Formula & Space group & Method & Volume [Å³ per atom] \\
\hline
Sc$_3$VO$_6$ & Ibca & r2SCAN+U & 12 \\
Na$_2$HgSnS$_4$ & I-4 & r2SCAN meta-GGA & 27 \\
AgCuCdSiTe$_4$ & I-4 & HSE06 hybrid DFT & 30 \\
BCuErRh$_{2}$ & P4/mmm, #123 & r2SCAN meta-GGA & 14 \\